indium gallium oxide (amorphous, 1 In per 2 Ga), O atom (bonded to 3 Ga; to 1 In and 2 Ga without the defect; 2.60 Å from the defect) at an O vacancy with two H 3.5 and 4.1 Å away (charge 0; as two H on metals; the missing O was bonded to 1 In and 2 Ga; the metals nearest to the vacant site are Ga at 2.0 Å, In at 2.0 Å, Ga at 2.3 Å, In at 3.0 Å and In at 3.5 Å) by LAK on r²SCAN geometries (remark: such values missed their lab check; a learned potential made the glass) → quadrupole coupling C_Q of ¹⁷O 4.11 MHz
H2C2O4-mediated scission of the Hf–O bond of the HfO2 cluster model Hf(OH)3-OHf(OH)3 in water, 3 additional explicit H₂O, etchant at 1 mol L⁻¹, path starting with binding of the new group at the metal center by r²SCAN-D4/SMD//B3LYP-D4 (remark: this method missed its lab check; includes the metal's uptake of water; the metal may hold too few waters; forms with a further bridge, which can be much lower, were left out) → Gibbs energy of the first intermediate relative to the separated reactants (with the bond whole and a new group other than water on the metal, 25 °C) -145.5 kJ/mol, Gibbs energy of the second transition state relative to the separated reactants (Hf-O forms, 25 °C) -116.4 kJ/mol, Gibbs energy of the second intermediate relative to the separated reactants (with the bond whole and a new group other than water on the metal, 25 °C) -171.3 kJ/mol, Gibbs energy of the third transition state relative to the separated reactants (Hf-O breaks, 25 °C) -123.1 kJ/mol, Gibbs energy of the product complex relative to the separated reactants (25 °C) -155.8 kJ/mol
interstitial O in amorphous In-Zn oxide (In:Zn = 5:1), at a site where it rests at charge 0 as a peroxide ion, with O bonded to In at 2.12 Å, In at 2.19 Å, and O bonded to In at 2.18 Å, In at 2.42 Å by hybrid DFT (HSE06) (remark: a learned potential made the glass; not checked against measurements, and a related check on crystals missed; the RPA puts such levels lower in energy; one site in one model) → transition level below conduction band (0/-2) 0.30 eV
α-cristobalite SiO2(101) with 4.9 single silanols per nm², band of the bend of OH bonded to two Hf (the lower in wavenumber of 2 such; one mode per cell) at the reacting site after the step Hf-O-H* + Hf(NMe2)4 → Hf-O-Hf(NMe2)3* + HNMe2 (earlier: HfCl4 binds at O-H and loses Cl as HCl, then H2O replaces the grafted group's Cl with OH, releasing HCl (three times)), 1.6 nm² cell by rev-vdW-DF2 (remark: not checked against measurements; the product may have lower forms) → infrared intensity (per cell, field normal to the surface) 48 km/mol
zinc-blende BP (space group F-43m), interstitial Ag, in the growth that favours it most, with chemical potentials relative to the elements of 0 eV for Ag by r²SCAN with HSE06 band edges + a hydrogenic model with r²SCAN's band mass (remark: a lower state may be missing; not checked against measurements) → formation energy with Fermi level at valence band top (charge 0) 8.95 eV
bare Si(001) slab with 2×1 surface periodicity, reaction GeH3SiH3(g) → GeH2SiH3* + H* (dissociative adsorption) at neighbouring atoms of two dimers in one row (bare Si and bare Si), cell area 2.36 nm² by r²SCAN+rVV10 → zero-point correction to the activation barrier (from the adsorbed state) -0.05 eV, zero-point correction to the transition-state energy (relative to the separated reactants) -0.04 eV, zero-point correction to the adsorption energy before reaction 0.01 eV, zero-point correction to the reaction energy (from the separated reactants to the product) 0.02 eV
amorphous phase of In-Ga-Zn-O with 10:1:1 cation stoichiometry, O atom (bonded to 3 In at 2.03 to 2.17 Å), defect-free quenched configuration #7 by HSE06 on r²SCAN geometries (remark: such values missed their lab check; a learned potential made the glass) → quadrupole coupling C_Q of ¹⁷O 4.35 MHz
free-standing (001) slab of polar orthorhombic (Pca21) HfO2 with 6 cation layers, [001] polar axis, 1×2 in-plane cell, 2 × (OH⁻ added to the positive side, H⁺ to the negative side), 1 × Hf→Be substitution and 1 × O vacancy in each 52 Å² cell, dopants at mid-thickness by r²SCAN+rVV10 (remark: not checked against measurements; includes a rearrangement of a face) → solution energy (taking up wurtzite BeO and giving off monoclinic HfO2) 1.503 eV per Be
In2O3(111) (bixbyite, clean surface), C atom (bonded to 3 H and N; C-N 1.46 Å; one of 5 alike) of intact adsorbed HfCp(NMe2)3, adsorption density 0.56 nm⁻² by r²SCAN on r²SCAN+rVV10 geometries (remark: at best metastable, as a reacted form is lower) → Bader charge of C (ground state) 0.37 e, Bader charge of C (with the core hole, counting its charge) -0.79 e, adsorbate's gain of Bader electrons with the core hole (which overstates the charge transfer) 0.15, range of the initial-state C 1s shifts over the like atoms (highest less lowest) 0.64 eV
A-lanthanum oxide, substitutional C impurity at the O site, N↑ − N↓ equivalent to 1 μB at q = +1 and 2 μB at q = 0, higher-lying local minimum at q = +1 by hybrid DFT (HSE06) (remark: one charge is never the lowest (negative U); a lower electronic state was found; the host also self-traps holes; such barriers missed their lab check, and real ones can be far lower) → classical capture barrier from the configuration-coordinate curves (hole capture at charge 0) 0.36 eV, Marcus capture barrier (hole capture at charge 0) 0.31 eV
the reaction CH3CH2OH* → CH3CH2O* + H* on Ru(0001) precovered with 1.3 dmbd per nm², 1.59 nm² cell, dmbd: 2,3-dimethylbutadiene by optB88-vdW//rev-vdW-DF2 (remark: the same calculation in rev-vdW-DF2 missed its lab check on clean surfaces' barriers; any barrier to entering the layer is left out) → energy of the transition state relative to the gas-phase reactant -0.08 eV
amorphous phase of In-Ga-Zn-O with 5:1:6 cation stoichiometry, O atom (of a hydroxyl; neighbours Zn at 2.11 Å (which has 5 O), In at 2.15 Å (5 O); H at 0.968 Å; 0.97 Å from the defect) at interstitial H (charge -1; as a hydroxyl; nearest metals In at 2.7 Å, Zn at 2.7 Å, Ga at 2.8 Å, Zn at 2.8 Å and Zn at 3.3 Å) by DFT (r2SCAN) (remark: such values missed their lab check; a learned potential made the glass; it may ionize in a larger cell; metals trap two of the electrons, and in HSE06 such forms are almost never as stable as charge +1) → quadrupole coupling C_Q of ¹⁷O -6.43 MHz, field-gradient asymmetry η 0.40
monoclinic zirconia, substitutional Ni impurity at the Zr site, charge -2, spin 1, about C1 symmetry, nucleus: O with 2 Zr at 2.00 to 2.03 Å and 1 Ni at 2.04 Å, 2.04 Å from the atom with the most spin by DD-PBE0 on HSE06 geometries → isotropic ¹⁷O hyperfine coupling a -19.9 MHz, axial ¹⁷O hyperfine coupling b (A∥ = a + 2b) -5.78 MHz, quadrupole coupling eQVzz/h of ¹⁷O -0.93 MHz, net spin on the atom (in its Voronoi cell) 0.058 electrons
wurtzite ZnO with In on 8.33% of the cation sites and compensating vacancies on 4.17% of the cation sites, stress-free, one quasi-random Zn42In4O48 cell by hybrid DFT (HSE06) (remark: this method missed its lab check) → calculated band gap (counting any defect levels) 2.28 eV
amorphous phase of In-Ga-Zn-O with 1:4:1 cation stoichiometry, O atom (bonded to 3 Ga; 2.93 Å from the defect) at an O vacancy holding one H (charge +1; as H on metal; the missing O was bonded to 1 In, 2 Ga and 1 Zn; nearest metals Ga at 1.8 Å, In at 2.3 Å, Ga at 2.8 Å, Zn at 2.9 Å and Zn at 3.2 Å) by DFT (r2SCAN) (remark: such values missed their lab check; a learned potential made the glass; the sign means little, as η is near 1) → quadrupole coupling C_Q of ¹⁷O 4.19 MHz, field-gradient asymmetry η 0.92
the gas-phase oxidative addition RhCl(CO) + HF → RhHClF(CO) by PBE0-D3(BJ)//ωB97X-D3(BJ) (remark: the same calculation in ωB97M-V missed its lab check on activation energies) → activation enthalpy at 298 K (from separated reactants, singlet path) 48.3 kJ/mol
Zr-site co-substituted SrZrO3 perovskite (1 Mg + 1 W, 8-f.u. cell), lowest-energy arrangement among those sampled, no residual stress, space group P-1, pseudocubic axes a ≤ b ≤ c, single domain, 0 K, constant-strain conditions by DFT (LDA) (remark: not checked against measurements) → permittivity between fields of ±1 MV/cm (along b) 38.8, polarization induced by 1 MV/cm (along b) 3.35 μC/cm², energy density stored at 1 MV/cm (along b) 1.69 J/cm³
aluminum nitride (AlN) (space group F-43m), sheared along [-1-12] on (111), cell otherwise free to relax by DFT (r2SCAN) (remark: past the first instability in r2SCAN) → true shear stress (at 42% shear strain) 34.7 GPa
single Hf adatom at a close-packed step on vicinal Rh(100) by DFT-PBEsol (remark: the same calculation in r2SCAN+rVV10 missed its lab check on barriers) → hopping barrier on the upper terrace 1.017 eV, hopping barrier along the step's foot 0.636 eV, barrier for descending the step by a hop, from its upper edge 1.746 eV, Ehrlich-Schwoebel barrier by a hop (descent saddle less terrace saddle) 0.947 eV, barrier for descending the step by exchange, from its upper edge 1.038 eV, Ehrlich-Schwoebel barrier by exchange (descent saddle less terrace saddle) 0.239 eV
aqueous oxidation of the Si-Si bond of SiH(OSiH3)(SiH3)-SiH3 (a cluster model of silicon's native oxide) by ClO⁻, 3 extra explicit H2O, [etchant] = 1 M, multistep oxidation, not the lowest path found by r²SCAN-D4/SMD//B3LYP-D4 (remark: this method missed its lab check; only the oxidant's O transfer was searched, and its Cl transfer may be much faster) → Gibbs energy barrier at 25 °C (largest rise from the reactants or any minimum reached first) 37.6 kJ/mol
unsupported 6-cation-layer Hf0.5Zr0.5O2 (001) slab cleaved from the monoclinic P21/c phase, Hf and Zr alternating by plane, 2×1 in-plane cell, bare surfaces, substitutional Sr on Hf (1) and O vacancies (1) per 53 Å² cell, dopants in the middle of the film by r²SCAN on r²SCAN+rVV10 geometries (remark: not checked against measurements; its sign can depend on which middle layer the dopants took) → change on doping in the vacuum-level step (face with the higher vacuum level before doping minus face with the lower vacuum level before doping) -0.57 eV
interstitial oxygen near the interface between amorphous Al2O3 and the underlying amorphous InGaZn4O7, d = 0.1 Å into a-Al2O3 from interface 1, configuration 2 O at q = +2 and 2 Al + 3 Zn at q = -2, EF − EV(a-InGaZn4O7) = 0, O2-molecule chemical potential by DFT (r2SCAN) (remark: one site in one model; includes a wider rearrangement of the stack; the defect moves or rebonds away from this site; not converged with the cell's size; not checked against measurements) → formation energy (charge -2) 1.98 eV
β-silicon carbide, substitutional Mg impurity at the Si site, 3C polytype, charge -1, spin 1/2, about C3v symmetry, nucleus: Si with 4 C at 1.88 to 1.89 Å, 3.38 Å from the atom with the most spin, mean of 3 alike by PBEsol on HSE06 geometries → net spin on the atom (in its Voronoi cell) 0.000 electrons
indium gallium oxide (amorphous, 3 In per 1 Ga), O atom (bonded to 3 In; 2.33 Å from the defect) at interstitial H (charge -1; as H on metal; nearest metals Ga at 1.6 Å, In at 2.3 Å, In at 3.0 Å, Ga at 3.4 Å and In at 3.5 Å) by DFT (r2SCAN) (remark: not checked against measurements; a learned potential made the glass; usually not the lowest form at this charge; includes a lasting rearrangement of the glass; without the cell's charged background, about 0.2 eV higher per unit of positive charge; with the core hole its sign may differ) → initial-state O 1s binding-energy shift (relative to its element's mean in the defect-free film) -0.10 eV, initial-state O 1s binding-energy shift (relative to the same atom without the defect) -0.16 eV